Calculated properties

Compound; System; Method; Remark; Result
an isolated pair of neutral Lu and Tl atoms; lowest electronic state found, relative to the separate atoms; scalar-relativistic LDA; "not checked against measurements; lacks spin-orbit coupling, which matters here"; "pair potential V(r) at r = 2 Å 3.750 eV; pair potential V(r) at r = 2.2 Å 0.432 eV; pair potential V(r) at r = 2.4 Å -1.146 eV; pair potential V(r) at r = 2.6 Å -1.819 eV"
an isolated pair of neutral Y and Xe atoms; lowest electronic state found, relative to the separate atoms; scalar-relativistic r2SCAN; not checked against measurements; "pair potential V(r) at r = 0.8 Å 628.8 eV; pair potential V(r) at r = 0.9 Å 404.8 eV; pair potential V(r) at r = 1 Å 273.3 eV; pair potential V(r) at r = 1.1 Å 189.8 eV; pair potential V(r) at r = 1.2 Å 133.9 eV; pair potential V(r) at r = 1.3 Å 95.14 eV"
an isolated pair of neutral Be and Tl atoms; lowest electronic state found, relative to the separate atoms; scalar-relativistic MP2; "not checked against measurements; lacks spin-orbit coupling, which matters here"; "pair potential V(r) at r = 2.2 Å -0.173 eV; pair potential V(r) at r = 2.4 Å -0.430 eV"
isolated system of one neutral titanium atom and one neutral tin atom; lowest electronic state found, relative to the separate atoms; scalar-relativistic MP2; not checked against measurements; "pair potential V(r) at r = 2 Å 0.112 eV; pair potential V(r) at r = 2.4 Å -2.534 eV"